Relaxed structures from a DFT study of these cases:
- pseudomorphic Al on bare cubic TaN(100)
- Al (Fm-3m)

They can include metastable forms and reference structures, such as a clean host or a free molecule. Learned potentials proposed many of the starting structures, and made any amorphous part.

Whole layers (AlN3Ta3), relaxed in r2SCAN+rVV10 with the first 2 atoms held:
7
Lattice="3.1022 0 0 0 3.1022 0 0 0 26.5" pbc="T T F"
Ta 0 0 2
N 1.551 1.551 2
Ta 1.551 1.551 4.143
N 0 0 4.169
N 1.551 1.551 6.337
Ta 0 0 6.43
Al 1.551 1.551 8.379

Whole layers (AlN3Ta3), relaxed in r2SCAN+rVV10 with the first 2 atoms held:
7
Lattice="3.1022 0 0 0 3.1022 0 0 0 26.5" pbc="T T F"
Ta 0 0 2
N 1.551 1.551 2
Ta 1.934 1.935 4.199
N 0.377 0.379 4.758
N 1.91 1.911 6.572
Ta 0.354 0.355 6.858
Al 1.907 1.908 8.693

Whole layers (AlN3Ta3), relaxed in PBEsol with the first 2 atoms held:
7
Lattice="3.1022 0 0 0 3.1022 0 0 0 26.5" pbc="T T F"
Ta 0 0 2
N 1.551 1.551 2
N 0 0 4.103
Ta 1.551 1.551 4.175
Ta 0.001 0.001 6.323
N 1.552 1.552 6.367
Al 1.552 1.552 8.402

Whole layers (AlN3Ta3), relaxed in PBEsol with the first 2 atoms held:
7
Lattice="3.1022 0 0 0 3.1022 0 0 0 26.5" pbc="T T F"
Ta 0 0 2
N 1.551 1.551 2
Ta 1.88 1.88 4.174
N 0.327 0.327 4.693
N 1.848 1.848 6.512
Ta 0.287 0.287 6.784
Al 1.841 1.841 8.652

Whole layers (AlN3Ta3), relaxed in rev-vdW-DF2 with the first 2 atoms held:
7
Lattice="3.1022 0 0 0 3.1022 0 0 0 26.5" pbc="T T F"
Ta 0 0 2
N 1.551 1.551 2
N 0 0 4.103
Ta 1.551 1.551 4.224
Ta 0.001 0.001 6.373
N 1.552 1.552 6.444
Al 1.552 1.552 8.513

Whole layers (AlN3Ta3), relaxed in rev-vdW-DF2 with the first 2 atoms held:
7
Lattice="3.1022 0 0 0 3.1022 0 0 0 26.5" pbc="T T F"
Ta 0 0 2
N 1.551 1.551 2
Ta 1.886 1.886 4.218
N 0.329 0.329 4.787
N 1.862 1.862 6.606
Ta 0.306 0.306 6.891
Al 1.858 1.858 8.786

Whole layers (AlN3Ta3), relaxed in RPBE with the first 2 atoms held:
7
Lattice="3.1022 0 0 0 3.1022 0 0 0 26.5" pbc="T T F"
Ta 0 0 2
N 1.551 1.551 2
N 0 0 4.046
Ta 1.551 1.551 4.456
Ta 0.001 0.001 6.661
N 1.552 1.552 6.709
Al 1.551 1.551 8.817

Whole layers (AlN3Ta3), relaxed in RPBE with the first 2 atoms held:
7
Lattice="3.1022 0 0 0 3.1022 0 0 0 26.5" pbc="T T F"
Ta 0 0 2
N 1.551 1.551 2
Ta 1.827 1.827 4.256
N 0.261 0.261 4.901
N 1.802 1.802 6.742
Ta 0.25 0.25 7.025
Al 1.801 1.801 8.945

Whole layers (Al2N3Ta3), relaxed in r2SCAN+rVV10 with the first 2 atoms held:
8
Lattice="3.1022 0 0 0 3.1022 0 0 0 26.5" pbc="T T F"
Ta 0 0 2
N 1.551 1.551 2
Ta 1.961 1.96 4.211
N 0.421 0.421 4.707
N 1.966 1.966 6.469
Ta 0.406 0.406 6.862
Al 1.96 1.96 8.717
Al 0.409 0.41 10.41

Whole layers (Al2N3Ta3), relaxed in r2SCAN+rVV10 with the first 2 atoms held:
8
Lattice="3.1022 0 0 0 3.1022 0 0 0 26.5" pbc="T T F"
Ta 0 0 2
N 1.551 1.551 2
Ta 1.493 1.493 4.111
N 3.04 3.04 4.285
N 1.489 1.489 6.312
Ta 3.044 3.044 6.693
Al 1.491 1.491 8.505
Al 3.043 3.043 10.144

Whole layers (Al2N3Ta3), relaxed in PBEsol with the first 2 atoms held:
8
Lattice="3.1022 0 0 0 3.1022 0 0 0 26.5" pbc="T T F"
Ta 0 0 2
N 1.551 1.551 2
Ta 1.911 1.913 4.193
N 0.369 0.371 4.684
N 1.904 1.906 6.443
Ta 0.341 0.343 6.819
Al 1.896 1.897 8.696
Al 0.344 0.345 10.438

Whole layers (Al2N3Ta3), relaxed in PBEsol with the first 2 atoms held:
8
Lattice="3.1022 0 0 0 3.1022 0 0 0 26.5" pbc="T T F"
Ta 0 0 2
N 1.551 1.551 2
N 0.001 0.001 4.075
Ta 1.552 1.552 4.223
Ta 0.001 0.001 6.311
N 1.552 1.552 6.434
Al 1.552 1.552 8.398
Al 0.001 0.001 10.006

Whole layers (Al2N3Ta3), relaxed in rev-vdW-DF2 with the first 2 atoms held:
8
Lattice="3.1022 0 0 0 3.1022 0 0 0 26.5" pbc="T T F"
Ta 0 0 2
N 1.551 1.551 2
Ta 1.55 1.55 4.131
N 3.101 3.101 4.288
N 1.55 1.55 6.338
Ta 3.101 3.101 6.721
Al 1.55 1.55 8.617
Al 3.101 3.101 10.404

Whole layers (Al2N3Ta3), relaxed in rev-vdW-DF2 with the first 2 atoms held:
8
Lattice="3.1022 0 0 0 3.1022 0 0 0 26.5" pbc="T T F"
Ta 0 0 2
N 1.551 1.551 2
Ta 1.907 1.907 4.246
N 0.361 0.361 4.784
N 1.906 1.906 6.525
Ta 0.348 0.348 6.925
Al 1.9 1.9 8.834
Al 0.348 0.348 10.619

Whole layers (Al2N3Ta3), relaxed in RPBE with the first 2 atoms held:
8
Lattice="3.1022 0 0 0 3.1022 0 0 0 26.5" pbc="T T F"
Ta 0 0 2
N 1.551 1.551 2
Ta 1.551 1.551 4.151
N 0 0 4.295
N 1.551 1.551 6.399
Ta 0 0 6.914
Al 1.55 1.55 8.914
Al 3.101 3.101 10.791

Whole layers (Al2N3Ta3), relaxed in RPBE with the first 2 atoms held:
8
Lattice="3.1022 0 0 0 3.1022 0 0 0 26.5" pbc="T T F"
Ta 0 0 2
N 1.551 1.551 2
Ta 1.875 1.875 4.294
N 0.326 0.326 4.875
N 1.876 1.876 6.617
Ta 0.32 0.32 7.036
Al 1.871 1.871 8.988
Al 0.32 0.32 10.783

Whole layers (Al3N3Ta3), relaxed in r2SCAN+rVV10 with the first 2 atoms held:
9
Lattice="3.1022 0 0 0 3.1022 0 0 0 26.5" pbc="T T F"
Ta 0 0 2
N 1.551 1.551 2
Ta 1.955 1.955 4.211
N 0.42 0.42 4.71
N 1.967 1.967 6.455
Ta 0.403 0.403 6.874
Al 1.953 1.953 8.674
Al 0.402 0.402 10.324
Al 1.949 1.95 11.968

Whole layers (Al3N3Ta3), relaxed in r2SCAN+rVV10 with the first 2 atoms held:
9
Lattice="3.1022 0 0 0 3.1022 0 0 0 26.5" pbc="T T F"
Ta 0 0 2
N 1.551 1.551 2
Ta 1.494 1.494 4.11
N 3.04 3.04 4.286
N 1.488 1.488 6.295
Ta 3.042 3.042 6.728
Al 1.49 1.49 8.455
Al 3.041 3.041 10.029
Al 1.49 1.49 11.63

Whole layers (Al3N3Ta3), relaxed in PBEsol with the first 2 atoms held:
9
Lattice="3.1022 0 0 0 3.1022 0 0 0 26.5" pbc="T T F"
Ta 0 0 2
N 1.551 1.551 2
Ta 1.905 1.908 4.196
N 0.365 0.368 4.694
N 1.901 1.904 6.433
Ta 0.334 0.337 6.832
Al 1.883 1.886 8.683
Al 0.329 0.332 10.408
Al 1.876 1.879 12.116

Whole layers (Al3N3Ta3), relaxed in PBEsol with the first 2 atoms held:
9
Lattice="3.1022 0 0 0 3.1022 0 0 0 26.5" pbc="T T F"
Ta 0 0 2
N 1.551 1.551 2
Ta 1.551 1.551 4.116
N 3.102 3.102 4.23
N 1.547 1.547 6.285
Ta 3.098 3.098 6.586
Al 1.547 1.547 8.393
Al 3.098 3.098 10.078
Al 1.546 1.546 11.784

Whole layers (Al3N3Ta3), relaxed in rev-vdW-DF2 with the first 2 atoms held:
9
Lattice="3.1022 0 0 0 3.1022 0 0 0 26.5" pbc="T T F"
Ta 0 0 2
N 1.551 1.551 2
Ta 1.551 1.551 4.129
N 0 0 4.298
N 1.55 1.55 6.324
Ta 3.102 3.102 6.728
Al 1.55 1.55 8.614
Al 3.102 3.102 10.423
Al 1.55 1.55 12.226

Whole layers (Al3N3Ta3), relaxed in rev-vdW-DF2 with the first 2 atoms held:
9
Lattice="3.1022 0 0 0 3.1022 0 0 0 26.5" pbc="T T F"
Ta 0 0 2
N 1.551 1.551 2
Ta 1.904 1.904 4.249
N 0.359 0.359 4.79
N 1.905 1.905 6.514
Ta 0.345 0.345 6.935
Al 1.893 1.893 8.821
Al 0.339 0.339 10.587
Al 1.887 1.887 12.334

Whole layers (Al3N3Ta3), relaxed in RPBE with the first 2 atoms held:
9
Lattice="3.1022 0 0 0 3.1022 0 0 0 26.5" pbc="T T F"
Ta 0 0 2
N 1.551 1.551 2
Ta 1.55 1.55 4.152
N 3.101 3.101 4.3
N 1.55 1.55 6.377
Ta 3.101 3.101 6.908
Al 1.55 1.55 8.887
Al 3.101 3.101 10.768
Al 1.55 1.55 12.623

Whole layers (Al3N3Ta3), relaxed in RPBE with the first 2 atoms held:
9
Lattice="3.1022 0 0 0 3.1022 0 0 0 26.5" pbc="T T F"
Ta 0 0 2
N 1.551 1.551 2
Ta 1.872 1.872 4.297
N 0.324 0.324 4.877
N 1.875 1.875 6.599
Ta 0.318 0.318 7.041
Al 1.866 1.866 8.981
Al 0.314 0.314 10.781
Al 1.863 1.863 12.528
